AlN, Sc_Al-Be_Al associate, charge state 0, total spin 1/2, approximate point group C1
functional: DD-PBE0 on HSE06 geometries
integrated spin density summed over all Al sites: 0.01 electrons
integrated spin density summed over all Be sites: 0.01 electrons
integrated spin density summed over all N sites: 0.99 electrons
integrated spin density summed over all Sc sites: 0.00 electrons

h-BN (space group P63/mmc, #194), B_N-Al_B associate, experimental lattice parameters, q = +1, S = 1/2, approximately Cs symmetry
functional: PBEsol on HSE06 geometries
integrated spin density summed over all Al sites: 0.12 electrons
integrated spin density summed over all B sites: 0.56 electrons
integrated spin density summed over all N sites: 0.33 electrons

cubic Y2O3 (space group Ia-3, #206), Al_Y, charge state +2, S = 1, Y site with 6 O neighbors at 2.28 Å on average, approximate C2 symmetry
functional: HSE06
integrated spin density summed over all Al sites: -0.01 electrons
integrated spin density summed over all O sites: 2.07 electrons
integrated spin density summed over all Y sites: -0.06 electrons

4H-SiC, Al_Si-Al_Si associate, 4H, charge -1, S=1/2, pair of h-site Si positions, nearly Cs-symmetric
functional: HSE06
integrated spin density summed over all Al sites: 0.06 electrons
integrated spin density summed over all C sites: 0.93 electrons
integrated spin density summed over all Si sites: 0.01 electrons